Calculated properties

The extrinsic stacking fault (ESF) on (0001) in yttrium (Y) (P63/mmc) was studied in RPBE on r²SCAN geometries (remark: not checked against measurements), where its planar fault energy equals 163 mJ/m².

The superlattice extrinsic SF lying in the (111) plane of GaNi3 (Pm-3m) (two neighbouring planes each slipped by 1/3[-1-12]) was studied in RPBE on r²SCAN geometries (remark: the same calculation in r2SCAN missed its lab check), where its planar fault energy equals 87.5 mJ/m².

Within r2SCAN meta-GGA, the intrinsic stacking fault on (111) in Au (Fm-3m) (under 3% tensile strain along the plane's normal, counting the work against that constant stress) (remark: not checked against measurements) is found to have a planar fault energy of 13.4 mJ/m².

The inclusion of four hexagonally stacked layers on (111) in InP (F-43m) (both faces together) was studied in LDA on r²SCAN geometries (remark: not checked against measurements), where its planar fault energy equals 47.7 mJ/m².